Calculated properties

According to r2SCAN, substitutional B in the Σ5 (210) symmetric tilt grain boundary about [001] in diamond-cubic Si (substituting for Si 0.8 Å from the boundary plane, charge 0, one solute atom per 0.99 nm²) (remark: not checked against measurements; a carrier is delocalized, so it depends on the cell's size) has a solute segregation energy, referenced to a substitutional site in bulk Si (negative values favour segregation) of 0.01 eV.